Compound & Space group & Case & Theory & Remark & Result \\
\hline
RhCoNiAl$_{3}$ & P3m1 & (11-20) face, 6.1-Å-thick slab & DFT (PBEsol) & - & mean distance to the nearest neighbour 2.449 Å; distance between the film's outermost nuclei 4.340 Å; shortest distance between two atoms 2.387 Å \\
RhCo & P2/m & (001) surface, 18.9 Å film & DFT (PBEsol) & - & mean distance to the nearest neighbour 2.502 Å; distance between the film's outermost nuclei 16.89 Å; shortest distance between two atoms 2.443 Å \\
YAl$_{3}$O$_{6}$ & - & (100) surface slab, slab thickness of about 10 Å, indexed in the ordered cell, Al atoms nearest the surface replaced with In & DFT (PBEsol) & doubtful: the cells may differ in a second way, such as a distortion that only some of them made, so their differences needn't come from the stated change & mean distance to the nearest neighbour 1.884 Å; height between the outermost atoms 8.718 Å \\
Pd$_{5}$Sn & - & (110) surface slab, slab thickness ca. 9 Å, Miller indices {111} in the underlying cubic lattice, Cu substitution at the outermost Pd positions & DFT (PBEsol) & - & mean distance to the nearest neighbour 2.599 Å; height between the outermost atoms 6.880 Å; distance from a replaced site to the nearest atom of the rest of the film 2.527 Å \\
ScAu2Zn2Ga & P-3m1 & (11-20) surface, 4.5 Å film & r2SCAN meta-GGA & - & mean distance to the nearest neighbour 2.744 Å; distance between the film's outermost nuclei 2.521 Å; shortest distance between two atoms 2.705 Å \\
BaPt & P6$_{3}$/mmc & (11-20) face, 7.5-Å-thick slab & r2SCAN meta-GGA & - & mean distance to the nearest neighbour 2.899 Å; distance between the film's outermost nuclei 5.078 Å; shortest distance between two atoms 2.731 Å \\
FeGaAl & I4mm & (110) face, 10.7-Å-thick slab & r2SCAN meta-GGA & - & mean distance to the nearest neighbour 2.489 Å; distance between the film's outermost nuclei 9.468 Å; shortest distance between two atoms 2.457 Å \\
TaNO & C2/m & (001) face, 19.2-Å-thick slab & r2SCAN meta-GGA & - & mean distance to the nearest neighbour 1.939 Å; distance between the film's outermost nuclei 17.54 Å; shortest distance between two atoms 1.871 Å \\
Ru$_{4}$Co & R-3m & (10-11) face, 9.1-Å-thick slab & DFT (PBEsol) & - & mean distance to the nearest neighbour 2.526 Å; distance between the film's outermost nuclei 8.256 Å; shortest distance between two atoms 2.469 Å \\
HfNb3C2N2 & Cm & (010) surface, 6.1 Å film & r2SCAN meta-GGA & - & mean distance to the nearest neighbour 2.077 Å; distance between the film's outermost nuclei 4.594 Å; shortest distance between two atoms 1.982 Å \\
CoPt$_{4}$ & - & (10-11) surface slab, slab thickness ca. 7 Å, Miller indices {733} in the underlying cubic lattice, Ni substitution at the outermost Pt positions & DFT (PBEsol) & - & mean distance to the nearest neighbour 2.540 Å; height between the outermost atoms 6.030 Å; distance from a replaced site to the nearest atom of the rest of the film 2.420 Å \\
CoAu5In4 & Cm & (010) surface, 8.8 Å film & DFT (PBEsol) & - & mean distance to the nearest neighbour 2.667 Å; distance between the film's outermost nuclei 7.175 Å; shortest distance between two atoms 2.566 Å \\